DFT results

otherwise saturated Cl/Si(001)-(2×1) surface, reaction Al(CH3)3(g) → Al(CH3)2* + CH3* (dissociative adsorption) at the two atoms of one dimer (bare Si and bare Si), slab area 2.36 nm² per cell by r2SCAN+rVV10 (remark: its k-points omit Γ, so the gap may be too wide) => calculated thin-slab band gap with surface states for the starting surface 1.16 eV, calculated HOMO–LUMO gap of the thin slab with adsorbed reaction products (including surface states) 1.83 eV